Relaxed structures from a DFT study of Se on Si's site next to Sn on Si's site in Si (Fd-3m)

They can include metastable forms and reference structures, such as a clean host or a free molecule. Learned potentials proposed many of the starting structures, and made any amorphous part.

A periodic cell (SeSi254Sn, charge +2), relaxed in r2SCAN:
256
Lattice="-10.8885 10.8885 10.8885 10.8885 -10.8885 10.8885 10.8885 10.8885 -10.8885" pbc="T T T"
Si 9.526 9.527 -9.525
Si 10.886 8.165 -8.167
Si 8.166 10.888 -8.167
Si 9.524 6.805 -6.805
Si 12.248 9.526 -6.808
Si 6.808 14.962 -6.802
Si 8.153 8.165 -5.457
Si 13.607 8.163 -5.451
Si 5.445 10.887 -5.442
Si 10.886 10.886 -5.45
Si 8.17 13.604 -5.441
Si 5.453 16.297 -5.409
Si 4.094 4.102 -4.064
Si 9.528 4.084 -4.082
Si 6.804 6.809 -4.083
Si 12.246 6.802 -4.093
Si 4.083 9.529 -4.082
Si 9.508 9.529 -4.104
Si 6.805 12.249 -4.08
Si 4.081 14.95 -4.064
Si 10.853 8.157 -2.758
Si 5.441 2.722 -2.714
Si 16.329 2.722 -2.72
Si 8.159 5.44 -2.726
Si 13.601 5.418 -2.748
Si 2.716 5.453 -2.713
Si 5.441 8.167 -2.723
Si 2.722 10.888 -2.722
Si 8.164 10.882 -2.722
Si 5.445 13.598 -2.709
Si 2.728 16.332 -2.72
Si 4.084 1.364 -1.351
Si 9.524 1.361 -1.361
Si 20.413 1.36 -1.355
Si 1.362 4.085 -1.355
Si 6.804 4.084 -1.357
Si 12.246 4.073 -1.365
Si 4.084 6.809 -1.357
Si 9.519 6.8 -1.366
Si 14.975 6.768 -1.399
Si 1.363 9.527 -1.362
Si 6.799 9.528 -1.362
Si 12.21 9.528 -1.421
Si 4.08 12.244 -1.355
Si 1.361 14.975 -1.361
Si 6.801 14.972 -1.36
Si 4.082 17.693 -1.355
Si 1.358 20.414 -1.351
Si 13.458 8.041 -0.125
Si -0.002 0.001 0.005
Si 5.442 -0.004 0.005
Si 10.886 -0.001 -0.001
Si 16.332 0.001 0
Si 2.72 2.724 0.005
Si 8.153 2.709 -0.001
Si 13.607 2.715 -0.003
Si -0.001 5.446 0.003
Si 5.441 5.443 0
Si 10.853 5.408 -0.009
Si 16.328 5.437 0.004
Si 2.72 8.166 0
Si 8.154 8.158 -0.008
Si 0.006 10.891 -0.003
Si 5.439 10.885 0.002
Si 10.866 10.857 -0.015
Si 2.723 13.612 -0.001
Si 8.157 13.611 0.003
Si 0.012 16.345 -0.001
Si 4.084 -1.362 1.364
Si 9.526 -1.359 1.361
Si 14.972 -1.358 1.36
Si 1.365 1.356 1.363
Si 6.799 1.355 1.364
Si 12.248 1.358 1.36
Si 17.694 1.359 1.361
Si -1.347 4.068 1.359
Si 4.083 4.084 1.363
Si 9.508 4.062 1.363
Si 14.973 4.068 1.359
Si 12.21 6.745 1.362
Si 1.363 6.804 1.361
Si 6.799 6.804 1.362
Si -1.347 9.525 1.359
Si 4.08 9.526 1.36
Si 9.498 9.528 1.362
Si 1.363 12.251 1.36
Si 6.794 12.252 1.36
Si -1.34 14.99 1.363
Si 4.081 14.972 1.361
Si 1.366 17.699 1.364
Si 5.443 -2.722 2.724
Si 10.886 -2.717 2.724
Si 16.33 -2.718 2.719
Si 2.724 -0.003 2.723
Si 8.166 -0.001 2.722
Si 13.613 0 2.72
Si 0.008 2.714 2.724
Si 5.445 2.724 2.721
Si 10.886 2.716 2.72
Si 16.335 2.715 2.725
Si -2.696 5.418 2.731
Si 2.722 5.444 2.722
Si 8.164 5.444 2.716
Si 13.612 5.423 2.721
Si 0.006 8.163 2.725
Si 5.439 8.168 2.719
Si 10.866 8.151 2.691
Si -2.701 10.887 2.721
Si 2.721 10.886 2.72
Si 8.147 10.89 2.724
Si 0.005 13.613 2.72
Si 5.438 13.612 2.724
Si 2.722 16.333 2.722
Si 9.524 -4.078 4.082
Si 14.973 -4.073 4.086
Si 6.806 -1.362 4.081
Si 12.254 -1.359 4.079
Si 17.688 -1.358 4.078
Si -1.361 1.36 4.081
Si 4.084 1.362 4.081
Si 9.528 1.358 4.082
Si 14.972 1.358 4.085
Si 1.362 4.082 4.081
Si 6.805 4.086 4.083
Si 12.247 4.073 4.086
Si 14.97 6.745 4.122
Si -1.352 6.802 4.086
Si 4.08 6.811 4.078
Si 9.52 6.801 4.096
Si -4.023 9.528 4.122
Si 1.363 9.526 4.085
Si 6.794 9.526 4.086
Si 4.081 12.245 4.079
Si -1.351 12.252 4.086
Si 9.501 12.251 4.085
Si -4.079 14.978 4.096
Si 1.363 14.971 4.082
Si 6.799 14.974 4.082
Si 12.14 9.447 4.193
Si 5.441 -5.443 5.445
Si 16.33 -5.436 5.445
Si 8.164 -2.719 5.445
Si 13.609 -2.717 5.446
Si 5.447 0.003 5.438
Si 10.896 0.001 5.436
Si 2.724 2.724 5.439
Si 8.17 2.725 5.438
Si 13.612 2.716 5.446
Si 0.006 5.44 5.448
Si 10.89 5.439 5.443
Si 5.445 5.457 5.432
Si 2.723 8.165 5.446
Si 8.157 8.169 5.445
Si 0.005 10.886 5.447
Si 5.438 10.89 5.446
Si -2.717 13.609 5.443
Si 2.72 13.602 5.436
Si -0.004 16.329 5.438
Si 10.879 -5.433 5.453
Si -2.687 8.157 5.479
Si -5.429 10.857 5.466
Si 10.85 10.919 5.483
Si 8.154 13.619 5.453
Si 9.524 -6.802 6.809
Si 6.805 -4.084 6.804
Si 12.25 -4.078 6.808
Si 4.085 -1.363 6.791
Si 9.542 -1.363 6.791
Si 1.358 1.363 6.795
Si 6.808 1.364 6.795
Si 12.25 1.358 6.805
Si -1.362 4.084 6.804
Si 4.081 4.102 6.784
Si 9.526 4.082 6.806
Si -4.079 6.8 6.814
Si 1.361 6.805 6.809
Si 6.801 6.806 6.806
Si 12.236 6.801 6.812
Si -6.806 9.528 6.834
Si -1.34 9.529 6.824
Si 4.081 9.527 6.806
Si 9.508 9.516 6.824
Si 1.363 12.248 6.805
Si 6.799 12.248 6.808
Si -4.079 12.262 6.812
Si 4.085 14.957 6.791
Si 2.723 -0.002 8.145
Si 8.192 0.009 8.14
Si 5.453 2.757 8.131
Si 10.879 -8.158 8.178
Si 8.162 -5.441 8.17
Si 5.439 -2.718 8.159
Si 10.888 -2.719 8.168
Si 0.001 2.72 8.161
Si 10.894 2.725 8.163
Si -2.718 5.44 8.173
Si 2.728 5.446 8.166
Si 8.17 5.451 8.162
Si -5.436 8.158 8.178
Si 0.012 8.165 8.179
Si 5.443 8.169 8.165
Si 10.888 8.169 8.175
Si -8.169 10.89 8.186
Si -2.722 10.882 8.168
Si 2.722 10.888 8.167
Si 8.157 10.894 8.175
Si -0.004 13.604 8.163
Si 6.805 -6.807 9.527
Si 9.528 -4.084 9.527
Si 6.842 -1.365 9.49
Si -1.368 1.374 9.523
Si 4.082 1.4 9.467
Si 9.537 1.364 9.524
Si 1.348 4.09 9.523
Si 6.81 4.091 9.522
Si -1.362 6.809 9.528
Si 4.082 6.811 9.527
Si 9.526 6.806 9.531
Si -4.083 9.528 9.533
Si 1.366 9.53 9.533
Si 6.801 9.526 9.531
Si 4.083 12.247 9.526
Si 5.569 0.152 10.763
Si 8.164 -8.166 10.892
Si 8.173 -2.718 10.893
Si 2.753 2.744 10.873
Si 8.202 2.757 10.879
Si -5.445 5.443 10.892
Si -0.001 5.453 10.891
Si 5.452 5.456 10.88
Si -8.163 8.168 10.893
Si -2.722 8.167 10.892
Si 2.725 8.171 10.89
Si 8.167 8.169 10.889
Sn 4.21 -1.489 12.122
Si 6.842 -4.121 12.246
Si 1.251 1.47 12.169
Si -1.38 4.102 12.239
Si -4.087 6.809 12.248
Si 1.358 6.816 12.248
Si 6.865 1.4 12.251
Si 4.082 4.112 12.25
Si 6.806 6.811 12.251
Si 5.459 2.744 13.579
Si -0.039 2.76 13.641
Si 8.166 5.446 13.605
Si -2.731 5.453 13.616
Si 2.72 5.463 13.613
Se 2.63 0.092 13.703
Si 5.569 -2.848 13.763
Si 1.359 4.109 14.973
Si -6.805 6.804 14.969
Si 4.163 1.47 15.081
Si 2.753 -2.738 16.354
Si 2.691 2.76 16.371
Si 1.359 1.363 17.72

A periodic cell (SeSi254Sn, charge +1, net moment 1 μB), relaxed in r2SCAN:
256
Lattice="-10.8885 10.8885 10.8885 10.8885 -10.8885 10.8885 10.8885 10.8885 -10.8885" pbc="T T T"
Si 9.5 12.272 -6.827
Se 12.142 9.421 -6.699
Si 8.153 8.166 -5.443
Si 8.154 13.619 -5.438
Si 13.727 8.042 -5.319
Si 10.763 11.005 -5.319
Si 4.081 4.082 -4.082
Si 9.522 4.077 -4.078
Si 6.799 6.801 -4.078
Si 4.08 9.526 -4.082
Si 6.8 12.247 -4.083
Si 12.233 6.772 -4.049
Si 9.493 9.511 -4.049
Si 5.442 2.72 -2.72
Si 10.887 2.719 -2.72
Si 8.164 5.442 -2.72
Si 13.616 5.427 -2.704
Si 5.44 8.166 -2.72
Si 10.887 8.166 -2.709
Si 2.721 10.888 -2.722
Si 8.148 10.894 -2.704
Si 5.442 13.608 -2.723
Si 9.526 1.359 -1.36
Si 14.968 1.361 -1.362
Si 6.802 4.08 -1.358
Si 12.245 4.073 -1.35
Si 17.686 4.088 -1.365
Si 4.081 6.804 -1.36
Si 9.522 6.801 -1.355
Si 14.968 6.806 -1.356
Si 1.361 9.528 -1.361
Si 6.794 9.524 -1.35
Si 4.083 12.246 -1.362
Si 9.527 12.247 -1.356
Si 6.809 14.965 -1.365
Si 4.091 17.66 -1.395
Si 2.721 19.012 -0.054
Si 10.889 0 -0.001
Si 16.327 0 -0.002
Si 8.164 2.721 0.002
Si 13.61 2.717 0.005
Si 19.046 2.727 -0.005
Si 2.718 2.753 -0.031
Si 5.442 5.442 0.002
Si 10.887 5.442 0.003
Si 2.722 8.167 -0.001
Si 8.164 8.166 0.003
Si 0.006 10.887 0.007
Si 5.438 10.888 0.005
Si 2.722 13.605 -0.002
Si 5.448 16.324 -0.005
Si 1.212 1.477 1.245
Si 20.388 -1.339 1.339
Si 1.383 17.667 1.339
Si 14.969 -1.357 1.364
Si 6.807 1.355 1.367
Si 12.248 1.359 1.363
Si 17.683 1.368 1.355
Si 4.077 4.085 1.367
Si 9.526 4.082 1.363
Si 14.968 4.084 1.361
Si 1.358 6.81 1.359
Si 6.803 6.804 1.363
Si 12.247 6.804 1.364
Si -1.36 9.529 1.364
Si 4.081 9.526 1.363
Si 9.526 9.526 1.364
Si 1.364 12.247 1.364
Si 6.806 12.246 1.361
Si -1.361 14.967 1.364
Si 4.089 14.962 1.355
Sn 2.826 0.104 2.618
Si -0.125 18.93 2.606
Si 10.89 -2.722 2.723
Si 16.326 -2.723 2.722
Si 8.176 0.001 2.722
Si 13.608 0 2.722
Si 19.035 0.003 2.719
Si 10.889 2.723 2.722
Si 16.327 2.724 2.722
Si -0.043 2.777 2.723
Si 5.475 2.753 2.726
Si 13.609 5.444 2.723
Si 2.722 5.455 2.722
Si 8.179 5.458 2.722
Si 0 8.168 2.723
Si 5.444 8.167 2.722
Si 10.892 8.17 2.723
Si -2.723 10.888 2.723
Si 2.721 10.886 2.722
Si 8.166 10.888 2.723
Si -0.002 13.605 2.722
Si 5.446 13.605 2.722
Si 2.724 16.313 2.72
Si 14.969 -4.084 4.085
Si 6.819 -1.36 4.082
Si 12.249 -1.359 4.082
Si 17.683 -1.362 4.084
Si 9.531 1.363 4.086
Si 14.969 1.358 4.08
Si 1.361 4.098 4.082
Si 6.829 4.107 4.091
Si 12.249 4.083 4.083
Si 17.685 4.09 4.08
Si -1.363 6.809 4.082
Si 4.085 6.81 4.086
Si 9.535 6.813 4.085
Si -4.084 9.528 4.083
Si 1.362 9.527 4.082
Si 6.804 9.528 4.083
Si -1.363 12.247 4.085
Si 4.08 12.247 4.08
Si 1.36 14.961 4.084
Si 6.811 14.963 4.08
Si -1.395 17.66 4.1
Si 4.105 17.667 4.061
Si 4.198 1.477 4.231
Si 10.89 -5.443 5.443
Si 16.329 -5.446 5.445
Si 8.172 -2.725 5.447
Si 13.609 -2.718 5.44
Si 10.89 -0.001 5.444
Si 16.326 0 5.446
Si 8.175 2.726 5.448
Si 13.608 2.716 5.438
Si 10.889 5.445 5.443
Si 16.328 5.446 5.443
Si -0.003 5.451 5.447
Si 5.447 5.453 5.448
Si -2.722 8.168 5.443
Si 2.721 8.168 5.444
Si 8.167 8.168 5.443
Si -5.444 10.889 5.444
Si 0.003 10.888 5.44
Si 5.437 10.887 5.438
Si -2.725 13.607 5.445
Si 2.722 13.605 5.446
Si 8.167 13.606 5.443
Si -0.001 16.32 5.445
Si 5.498 -0.001 5.487
Si 2.721 2.777 5.487
Si 5.452 16.321 5.451
Si 6.806 -4.082 6.804
Si 12.248 -4.075 6.798
Si 9.531 -1.359 6.807
Si 4.105 -1.339 6.832
Si 1.382 1.383 6.832
Si 6.839 1.369 6.839
Si 12.25 1.359 6.804
Si -1.36 4.084 6.804
Si 4.091 4.118 6.839
Si 9.533 4.086 6.809
Si 14.972 4.071 6.793
Si -4.081 6.802 6.8
Si 1.362 6.809 6.807
Si 6.808 6.811 6.809
Si 12.251 6.804 6.802
Si -1.354 9.526 6.798
Si 4.08 9.529 6.804
Si 9.525 9.529 6.802
Si -4.085 12.248 6.807
Si 1.359 12.247 6.806
Si 6.792 12.25 6.793
Si 4.08 14.967 6.805
Si 13.608 5.424 8.146
Si 8.146 10.887 8.146
Si 8.165 -5.443 8.166
Si 13.611 -5.431 8.153
Si 5.452 -2.728 8.179
Si 10.89 -2.72 8.166
Si 2.724 0.003 8.186
Si 8.187 -0.002 8.187
Si -0.007 2.731 8.179
Si 5.448 2.727 8.175
Si 10.889 2.718 8.165
Si -2.722 5.444 8.166
Si 8.167 5.445 8.167
Si 2.72 5.465 8.187
Si -5.441 8.163 8.158
Si 0.001 8.168 8.166
Si 5.439 8.168 8.165
Si 10.885 8.164 8.16
Si -2.709 10.889 8.153
Si 2.721 10.888 8.166
Si 5.441 13.609 8.165
Si 12.242 -6.781 9.504
Si 9.524 -4.077 9.524
Si 1.36 -1.362 9.538
Si 6.811 -1.357 9.536
Si 4.089 1.368 9.538
Si 9.539 1.362 9.54
Si 1.364 4.09 9.536
Si 6.809 4.088 9.535
Si 12.253 4.075 9.521
Si -1.356 6.802 9.524
Si 4.083 6.818 9.54
Si 9.528 6.807 9.527
Si -4.06 9.52 9.504
Si 1.361 9.528 9.528
Si 6.796 9.531 9.521
Si -6.812 12.244 9.526
Si 9.493 12.258 9.493
Si 10.845 10.888 10.834
Si 5.441 -5.443 10.891
Si 10.884 -5.435 10.885
Si 2.722 -2.723 10.895
Si 8.167 -2.721 10.893
Si -0.002 0 10.895
Si 5.446 0 10.894
Si -2.721 2.72 10.891
Si 2.722 2.724 10.894
Si 8.167 2.72 10.891
Si 0.001 5.446 10.893
Si 5.442 5.446 10.891
Si 10.882 5.432 10.88
Si -2.714 8.163 10.885
Si 2.72 8.173 10.895
Si 8.154 8.16 10.88
Si -5.414 10.885 10.858
Si -6.69 9.379 12.134
Si 9.493 -6.771 12.242
Si 6.792 -4.07 12.249
Si -1.349 4.071 12.249
Si -4.049 6.772 12.242
Si -1.357 9.525 12.248
Si 4.08 -1.357 12.252
Si 1.364 1.359 12.252
Si 6.806 1.361 12.253
Si 4.083 4.084 12.253
Si 1.362 6.807 12.252
Si 6.8 6.806 12.252
Si 8.146 -5.423 13.612
Si 5.437 -2.715 13.613
Si 2.721 0 13.613
Si 0.006 2.716 13.613
Si 5.438 2.717 13.611
Si -2.702 5.424 13.613
Si 2.721 5.444 13.612
Si 8.148 5.427 13.605
Si -5.39 8.124 13.611
Si 4.08 -4.082 14.971
Si 1.362 -1.359 14.972
Si -1.36 1.359 14.971
Si 4.081 1.359 14.973
Si 1.361 4.083 14.972
Si 6.794 4.073 14.976
Si -1.358 6.804 14.97
Si 2.721 -2.722 16.331
Si 0 -0.001 16.331
Si 2.722 2.723 16.332
Si 4.085 -1.364 17.689
Si 1.358 1.363 17.689
Si -1.365 4.086 17.688
Si 2.722 0.001 19.045
Si -0.004 2.726 19.046
Si 1.361 -1.36 20.401

A periodic cell (SeSi254Sn), relaxed in r2SCAN:
256
Lattice="-10.8885 10.8885 10.8885 10.8885 -10.8885 10.8885 10.8885 10.8885 -10.8885" pbc="T T T"
Si 9.499 12.273 -6.821
Se 12.137 9.415 -6.693
Si 5.441 5.442 -5.442
Si 10.885 5.441 -5.441
Si 8.162 8.164 -5.441
Si 8.153 13.619 -5.443
Si 4.081 4.082 -4.081
Si 9.524 4.08 -4.08
Si 6.802 6.803 -4.08
Si 12.24 6.774 -4.052
Si 4.082 9.525 -4.083
Si 9.496 9.519 -4.052
Si 6.804 12.246 -4.084
Si 5.44 2.718 -2.717
Si 10.886 2.72 -2.719
Si 8.164 5.443 -2.721
Si 13.611 5.429 -2.707
Si 5.441 8.164 -2.719
Si 10.885 8.164 -2.719
Si 2.722 10.887 -2.723
Si 8.15 10.89 -2.707
Si 5.444 13.606 -2.725
Si 9.525 1.36 -1.36
Si 14.968 1.362 -1.362
Si 6.801 4.08 -1.358
Si 17.685 4.088 -1.366
Si 4.081 6.804 -1.36
Si 9.524 6.803 -1.358
Si 14.967 6.807 -1.36
Si 1.361 9.527 -1.36
Si 4.083 12.246 -1.362
Si 9.528 12.246 -1.36
Si 6.81 14.964 -1.366
Si 4.089 17.661 -1.393
Si 12.246 4.072 -1.349
Si 6.793 9.524 -1.349
Si 10.887 0 0
Si 16.327 0.001 -0.003
Si 2.713 2.749 -0.027
Si 8.161 2.718 0.004
Si 13.608 2.716 0.007
Si 19.045 2.727 -0.004
Si 5.44 5.44 0.004
Si 10.886 5.442 0.002
Si 2.721 8.166 0
Si 8.163 8.164 0.002
Si 0.007 10.888 0.008
Si 5.437 10.887 0.006
Si 2.723 13.605 -0.003
Si 5.448 16.323 -0.004
Si 2.722 19.009 -0.048
Si 1.216 1.472 1.251
Si 1.376 17.666 1.338
Si 14.971 -1.357 1.365
Si 6.802 1.354 1.369
Si 12.247 1.358 1.365
Si 17.684 1.366 1.356
Si 4.075 4.081 1.369
Si 9.525 4.082 1.363
Si 14.968 4.085 1.361
Si 1.357 6.808 1.36
Si 6.803 6.804 1.363
Si 12.247 6.805 1.362
Si -1.358 9.529 1.366
Si 4.079 9.526 1.365
Si 9.527 9.525 1.362
Si 1.364 12.249 1.365
Si 6.806 12.246 1.361
Si -1.36 14.971 1.365
Si 4.088 14.962 1.356
Sn 2.82 0.099 2.624
Si -0.136 18.919 2.588
Si 10.89 -2.721 2.724
Si 16.33 -2.722 2.723
Si 8.173 -0.001 2.723
Si 13.608 -0.001 2.723
Si 19.042 0.006 2.716
Si 5.47 2.749 2.731
Si 10.887 2.722 2.722
Si 16.327 2.725 2.721
Si -0.047 2.771 2.722
Si 13.608 5.445 2.721
Si 2.721 5.451 2.723
Si 8.179 5.457 2.723
Si 0 8.168 2.724
Si 5.444 8.166 2.722
Si 10.892 8.17 2.723
Si -2.722 10.889 2.724
Si 2.721 10.887 2.723
Si 8.167 10.887 2.721
Si 0 13.608 2.724
Si 5.447 13.605 2.721
Si 2.728 16.32 2.716
Si 14.971 -4.083 4.086
Si 6.813 -1.361 4.083
Si 12.249 -1.36 4.082
Si 17.691 -1.361 4.084
Si 9.53 1.362 4.086
Si 14.971 1.358 4.079
Si 1.361 4.092 4.083
Si 6.828 4.106 4.09
Si 12.249 4.083 4.083
Si 17.681 4.092 4.081
Si -1.363 6.807 4.082
Si 4.084 6.808 4.086
Si 9.535 6.813 4.085
Si -4.084 9.528 4.083
Si 1.361 9.527 4.082
Si 6.804 9.527 4.083
Si -1.362 12.249 4.086
Si 4.079 12.249 4.079
Si 1.36 14.969 4.084
Si 6.814 14.959 4.081
Si -1.392 17.663 4.092
Si 4.106 17.666 4.068
Si 4.193 1.472 4.228
Si 10.888 -5.443 5.443
Si 8.169 -2.724 5.447
Si 13.609 -2.718 5.441
Si 10.89 -0.002 5.444
Si 16.33 -0.001 5.444
Si 8.174 2.726 5.45
Si 13.609 2.715 5.437
Si -0.003 5.447 5.447
Si 10.89 5.445 5.444
Si 16.325 5.448 5.442
Si 5.448 5.452 5.45
Si -2.722 8.167 5.443
Si 2.72 8.168 5.444
Si 8.167 8.168 5.444
Si -5.445 10.888 5.445
Si 0.003 10.888 5.441
Si 5.436 10.888 5.437
Si -2.725 13.608 5.446
Si 2.72 13.608 5.444
Si 8.17 13.603 5.442
Si 5.452 16.32 5.445
Si 5.492 0 5.491
Si 2.722 2.771 5.491
Si 2.857 -2.858 5.581
Si -0.137 0.135 5.58
Si 9.523 -6.802 6.8
Si 6.8 -4.081 6.803
Si 12.247 -4.075 6.798
Si 9.529 -1.359 6.807
Si 4.106 -1.345 6.833
Si 1.376 1.384 6.833
Si 6.837 1.368 6.839
Si 12.25 1.357 6.802
Si -1.36 4.079 6.803
Si 4.089 4.116 6.839
Si 9.532 4.086 6.809
Si 14.972 4.071 6.793
Si -4.081 6.802 6.8
Si 1.362 6.807 6.807
Si 6.808 6.811 6.809
Si 12.251 6.804 6.804
Si -6.805 9.524 6.803
Si -1.354 9.526 6.798
Si 4.078 9.529 6.802
Si 9.526 9.529 6.804
Si -4.085 12.248 6.807
Si 1.358 12.249 6.805
Si 6.792 12.251 6.793
Si 4.079 14.971 6.804
Si 13.609 5.423 8.147
Si 8.144 10.887 8.147
Si 8.163 -5.441 8.164
Si 13.609 -5.431 8.153
Si 5.452 -2.723 8.179
Si 10.888 -2.72 8.166
Si 2.728 0.006 8.179
Si 8.186 -0.001 8.188
Si -0.001 2.73 8.179
Si 5.448 2.727 8.176
Si 10.891 2.715 8.163
Si -2.72 5.441 8.164
Si 8.169 5.447 8.169
Si 2.72 5.464 8.188
Si -5.441 8.161 8.159
Si 0.001 8.167 8.166
Si 5.437 8.169 8.163
Si 10.886 8.164 8.163
Si -2.71 10.887 8.153
Si 2.72 10.889 8.165
Si 5.439 13.611 8.163
Si 12.242 -6.782 9.505
Si 9.523 -4.078 9.525
Si 1.36 -1.361 9.53
Si 6.814 -1.358 9.54
Si 4.088 1.366 9.537
Si 9.539 1.362 9.54
Si 1.363 4.092 9.54
Si 6.81 4.088 9.536
Si 12.252 4.071 9.519
Si -1.356 6.802 9.525
Si 4.084 6.818 9.54
Si 9.529 6.807 9.532
Si -4.061 9.52 9.505
Si 1.36 9.528 9.528
Si 6.793 9.53 9.519
Si -6.813 12.242 9.53
Si 9.494 12.256 9.495
Si 10.842 10.889 10.84
Si 5.439 -5.441 10.889
Si 10.883 -5.436 10.885
Si 2.72 -2.722 10.891
Si 8.17 -2.719 10.896
Si 0 -0.001 10.891
Si 5.447 0.001 10.894
Si -2.719 2.718 10.889
Si 2.723 2.725 10.894
Si 8.169 2.722 10.893
Si 0.002 5.448 10.896
Si 5.444 5.448 10.893
Si 10.887 5.432 10.881
Si -2.715 8.161 10.885
Si 2.721 8.174 10.896
Si 8.153 8.166 10.881
Si -5.418 10.88 10.862
Si -6.695 9.383 12.139
Si 9.494 -6.773 12.243
Si 6.792 -4.071 12.249
Si -1.349 4.071 12.249
Si -4.051 6.772 12.243
Si -1.359 9.524 12.248
Si 9.499 9.543 12.227
Si 4.079 -1.357 12.25
Si 1.365 1.358 12.25
Si 6.806 1.362 12.253
Si 4.083 4.085 12.253
Si 1.362 6.809 12.254
Si 6.804 6.807 12.254
Si 8.144 -5.424 13.612
Si 5.436 -2.715 13.612
Si 2.721 -0.001 13.613
Si 0.007 2.715 13.612
Si 5.437 2.716 13.613
Si -2.703 5.423 13.612
Si 2.722 5.445 13.613
Si 8.15 5.429 13.609
Si -5.396 8.12 13.61
Si 4.078 -4.08 14.97
Si 1.361 -1.36 14.972
Si -1.358 1.356 14.97
Si 4.079 1.358 14.974
Si 1.361 4.083 14.972
Si 6.793 4.072 14.975
Si -1.36 6.804 14.97
Si 2.72 -2.721 16.331
Si 0 -0.002 16.331
Si 2.721 2.722 16.333
Si 1.357 1.362 17.691
Si 2.721 -0.001 19.048
Si -0.006 2.726 19.047
Si 1.361 -1.361 20.408
